aqueous half-reaction [SnCl4(OH)2]²⁻ + 2 H⁺ + 2 e⁻ ⇌ [SnCl4]²⁻ + 2 H2O; r2SCAN-D4/SMD//B3LYP-D4 with no outer waters (remark: the same calculation in ωB97M-V/SMD missed its lab check; the method's mean absolute error on like measurements is 0.26 V); E° vs SHE 0.19 V
the aqueous half-reaction [VCl(H2O)5]²⁺ + e⁻ ⇌ [VCl(H2O)5]⁺; PBE0-D3(BJ)/SMD//B3LYP-D4 with 12 explicit outer waters (remark: the method's mean absolute error on like measurements is 0.19 V); E° vs SHE -0.11 V
aqueous half-reaction [Cu(C10H12N2O8)]²⁻ + H2O + e⁻ ⇌ [Cu(C10H12N2O8)(H2O)]³⁻, ligand, in any protonation state: ethylenediaminetetraacetate; PBE0-D3(BJ)/SMD//B3LYP-D4 with 12 explicit outer waters (remark: the method's mean absolute error on like measurements is 0.19 V); E° vs SHE -0.57 V
redox pair [RuF(OH)₂(H₂O)₃]⁺/[RuF(OH)₂(H₂O)₃]⁰ (aqueous, n = 1); ωB97M-V/C-PCM//B3LYP-D4 with no outer waters and a literature proton hydration energy (remark: the same calculation in ωB97M-V/SMD missed its lab check); E° vs SHE 1.08 V
aqueous half-reaction [MoOCl2(H2O)3] + e⁻ ⇌ [MoCl2(OH)2(H2O)2]⁻; PBE0-D3(BJ)/SMD//B3LYP-D4 with no outer waters and a literature proton hydration energy (remark: the same calculation in ωB97M-V/SMD missed its lab check; the method's mean absolute error on like measurements is 0.38 V); E° vs SHE -0.41 V
aqueous half-reaction [CeF4(H2O)4] + e⁻ ⇌ [CeF4(H2O)2]⁻ + 2 H2O; r2SCAN-D4/SMD//B3LYP-D4 with no outer waters and a literature proton hydration energy (remark: the same calculation in ωB97M-V/SMD missed its lab check; the method's mean absolute error on like measurements is 0.26 V; Ce's f orbital was held fixed, which can move it by several kJ/mol); E° vs SHE -0.33 V
aqueous half-reaction [Cu(H2O)6]²⁺ + e⁻ ⇌ [Cu(H2O)4]⁺ + 2 H2O; r2SCAN-D4/SMD//B3LYP-D4 with 12 explicit outer waters (remark: the method's mean absolute error on like measurements is 0.30 V); E° vs SHE 0.07 V
aqueous half-reaction [Cu(OH)3(H2O)]⁻ + H⁺ + e⁻ ⇌ [Cu(OH)2]⁻ + 2 H2O; PBE0-D3(BJ)/SMD//B3LYP-D4 with no outer waters (remark: the same calculation in ωB97M-V/SMD missed its lab check; the method's mean absolute error on like measurements is 0.38 V); E° vs SHE 1.05 V